First-principles data

Crystal	Space group	System	Theory	Remark	net spin moment [Bohr magnetons per atom]
Cr5Mn	-	(100) film, about 13 Å thick ({100} on the underlying cubic axes), with Fe for the outermost Cr	GGA-PBEsol	doubtful	0.54
Ni3Co3Fe2	P-1, #2	-	HSE06	-	1.77
Ta2VO6	P42/mnm	(100) surface, 7.1 Å film	MGGAC	not the ground state	0.26
Al12Cr	-	slab model of the (001) surface, with a thickness of about 8 Å	r²SCAN	-	0.13
NiCo2AgF8	-	slab model of the (010) surface, roughly 10 angstroms thick, using the ordered phase's crystallographic axes, outermost fluorine atoms replaced by hydrogen	GGA-PBEsol	-	0.56
(0 0 1) NdP5 surface	P21/m, #11	10.4 Å slab	N12	-	0.52
Ruddlesden-Popper Sr3Fe2O6	I4/mmm	(101) surface, 11.2 Å film	HSE06	not the ground state	0.91
Fe2CaSi2	I4/mmm, #139	-	LDA	-	0.53
Pt2CoZr	I4/mmm, #139	-	HSE06	-	0.54
CoNi3	R-3m	(11-20) surface, 3.7 Å film	PBEsol+SOC	-	1.04
(0 1 0) CrAgSrTe3 surface	P21/m, #11	4.2 Å slab	r²SCAN	-	0.50
AlRhFeHf	-	slab model of the (110) surface, t ≈ 9 Å, outermost Al atoms replaced with Ga	HSE06	-	0.28
(11-20) NiPdCo2 surface	P-6m2, #187	5.1 Å slab	GGA-PBEsol	-	1.20
(0001) NiMn3 surface	P63/mmc, #194	5.9 Å slab	r²SCAN	-	3.00
FeSb2O6	P42/mnm, #136	-	HSE06	-	0.45
GaFeLa2C	P4/mmm, #123	-	r²SCAN+rVV10	-	0.26
In3Co4Ru	P4/mmm, #123	-	BEEF-vdW	-	0.62
(1 0 0) MnW4 surface	I4/m, #87	6.9 Å slab	r²SCAN+rVV10	-	0.60
Mn2Ge	Fmmm, #69	-	HISS	-	2.78
(1 0 1) CoLaAs2 surface	P4/nmm, #129	10.9 Å slab	GGA-PBEsol	-	0.00
MnCo5	P4/mmm	(101) surface, 7.1 Å film	r²SCAN	doubtful	2.06
(1 1 0) CoRh4 surface	I4/m, #87	12.5 Å slab	GGA-PBEsol	-	0.44
NiSn2F6	P-3, #147	-	PBEsol+SOC	-	0.22
ordered ScHf0.25Zr0.75IrCo	P-43m, #215	-	TASK	-	0.27